First-principles data

Task: estimate the r2SCAN molecular dynamics result for the recoil ejection of Mg from the surface of bare MgO(100) slab (Mg atom 0.04 Å below the topmost atom, with 5 Mg-O bonds to the surface, 12.64 eV recoil along the outward surface normal, 1.41 nm² cell, 0 K, single trajectory).
Answer: largest force drawing Mg back toward the surface 5.47 eV/Å, outward normal displacement of Mg at peak force 1.52 Å, zenith angle of the direction of travel as the ejected Mg clears the surface 1 °, E_kin,∥(Mg) on clearing the surface 0.00 eV, substrate kinetic energy as the magnesium atom escapes from the surface 0.88 eV and maximum slab-atom displacement d_max as the Mg clears the surface 0.31 Å